DFT results

Crystal	Space group	Case	Theory	Energy relative to the unstrained cell [meV/atom]	Uniaxial stress, positive in tension [GPa]
In2GaAlO6	Cm	+1.6% uniaxial strain along [010], other dimensions held	GGA-PBE	1.915	3.504
WTiO4	Cmmm	+3% uniaxial strain along [010]	PET-MAD-S 1.6 (machine-learned potential)	12.37	11.90